DFT results

| Crystal | Space group | System | Method | Remark | Result |
|---|---|---|---|---|---|
| Ag0.233Cu0.767AlO2 | R-3m, #166 | random solid solution | DFT-r2SCAN | - | energy of mixing 11.0 meV/atom; regular-solution interaction parameter 0.245 eV per shared site; density 5.44 g/cm³; departure of the cell volume from Vegard's law (positive if larger) 0.0 % |
| Co2Fe0.5V0.5Al | Fm-3m, #225 | random solid solution | DFT-r2SCAN | - | energy of mixing 9.1 meV/atom; regular-solution interaction parameter 0.145 eV per shared site; net spin magnetization 0.87 μB/atom; density 7.13 g/cm³; departure of the cell volume from Vegard's law (positive if larger) 0.3 % |
| Ge0.867Cd0.133Te | R3m, #160 | random solid solution | r²SCAN+rVV10 | The semilocal gap was 0.05 eV narrower at other k-points than at the end members' valleys, so the gap is too wide by about that | energy of mixing 4.7 meV/atom; regular-solution interaction parameter 0.082 eV per shared site; density 6.26 g/cm³; departure of the cell volume from Vegard's law (positive if larger) 0.1 % |
| Ba0.65Ca0.35WO4 | C2/c, #15 | random solid solution | DFT-r2SCAN | - | energy of mixing 21.6 meV/atom; regular-solution interaction parameter 0.570 eV per shared site; density 6.28 g/cm³; departure of the cell volume from Vegard's law (positive if larger) 0.3 % |
| GaInSb (Ga content 37.8%) | F-43m, #216 | random solid solution | r²SCAN+rVV10 | - | energy of mixing 12.2 meV/atom; regular-solution interaction parameter 0.104 eV per shared site; density 5.66 g/cm³; departure of the cell volume from Vegard's law (positive if larger) -0.1 % |
| (Ga0.104Al0.896)2O3 | R-3c, #167 | random solid solution | DFT-r2SCAN | - | energy of mixing 4.8 meV/atom; regular-solution interaction parameter 0.128 eV per shared site; density 4.27 g/cm³; departure of the cell volume from Vegard's law (positive if larger) 0.1 % |
| Ca2RuSbO7 | Fd-3m, #227 | random solid solution | DFT-r2SCAN | - | energy of mixing 10.4 meV/atom; regular-solution interaction parameter 0.228 eV per shared site; net spin magnetization 0.00 μB/atom; density 5.08 g/cm³; departure of the cell volume from Vegard's law (positive if larger) 0.2 % |
| Hf0.875Mo0.125O2 | P21/c, #14 | random solid solution | DFT-r2SCAN | - | energy of mixing 7.6 meV/atom; regular-solution interaction parameter 0.208 eV per shared site; net spin magnetization 0.00 μB/atom; density 9.69 g/cm³; departure of the cell volume from Vegard's law (positive if larger) 0.2 % |